Calculations on one CO2 molecule in organosilicate glass (SiCOH) with two methyl groups to three Si (modelled as Si27C18O45H54) (at one cell's bottleneck, centred 1.68 Å from the nearest atom of the undisturbed glass, closest contact O to H 2.33 Å, at the transition state) with r²SCAN+rVV10 (remark: the glass is a bond-switching model) yield a harmonic wavenumber ν̃ of the highest-frequency guest mode in a rigid glass matrix of 2410 cm^-1, a guest harm. vib. freq. (2nd highest, glass fixed) of 1350 cm^-1, a 3rd largest harmonic wavenumber of the guest species with the host immobilized of 640 cm^-1, a 4th highest harmonic eigenfrequency of the guest with the glass immobilised of 640 cm^-1, a 5th highest harmonic eigenfrequency of the guest with the glass immobilised of 160 cm^-1 and a 6th highest harmonic eigenfrequency of the guest with the glass immobilised of 110 cm^-1.
Calculations on one NO molecule in a-SiO2 (at the top of the barrier for crossing a ring of 9 Si and 9 O at one periodic cell's bottleneck, centred 2.7 Å from the nearest atom of the undisturbed structure, closest gas–glass contact N–O 2.57 Å) with r²SCAN+rVV10 (remark: a learned potential made the glass; the search can miss sites where the gas takes an electron or reacts) yield a harmonic wavenumber ν̃ of the highest-frequency guest mode in a rigid glass matrix of 1960 cm^-1, a guest harm. vib. freq. (2nd highest, glass fixed) of 230 cm^-1, a 3rd largest harmonic wavenumber of the guest species with the host immobilized of 160 cm^-1, a 4th highest harmonic eigenfrequency of the guest with the glass immobilised of 80 cm^-1 and a 5th highest harmonic eigenfrequency of the guest with the glass immobilised of 50 cm^-1.
Calculations on one CO molecule in amorphous Si28B6P4O75 (BPSG, 3 B : 2 P : 14 Si) (at rest in the deepest energy well of a single cell, centered 3.03 Å from the closest atom of the undisturbed matrix, with a closest O–O contact of 2.83 Å) with r²SCAN+rVV10 (remark: the glass is a bond-switching model) yield a harmonic wavenumber ν̃ of the highest-frequency guest mode in a rigid glass matrix of 2190 cm^-1, a guest harm. vib. freq. (2nd highest, glass fixed) of 190 cm^-1, a 3rd largest harmonic wavenumber of the guest species with the host immobilized of 140 cm^-1, a 4th highest harmonic eigenfrequency of the guest with the glass immobilised of 120 cm^-1, a 5th highest harmonic eigenfrequency of the guest with the glass immobilised of 100 cm^-1 and a 6th highest harmonic eigenfrequency of the guest with the glass immobilised of 90 cm^-1.
Calculations on one HCl molecule in a-SiCN:H with 39 at.% H (modeled as Si36N22C28H54) (most stable site in a single supercell, center 2.37 Å from the nearest unperturbed host atom, shortest guest–host distance d(H–N) = 2.00 Å, static) with r²SCAN+rVV10 (remark: the glass is a bond-switching model; for the intact gas, which may also react with the glass) yield a harmonic wavenumber ν̃ of the highest-frequency guest mode in a rigid glass matrix of 2310 cm^-1, a guest harm. vib. freq. (2nd highest, glass fixed) of 690 cm^-1, a 3rd largest harmonic wavenumber of the guest species with the host immobilized of 620 cm^-1, a 4th highest harmonic eigenfrequency of the guest with the glass immobilised of 150 cm^-1, a 5th highest harmonic eigenfrequency of the guest with the glass immobilised of 100 cm^-1 and a 6th highest harmonic eigenfrequency of the guest with the glass immobilised of 80 cm^-1.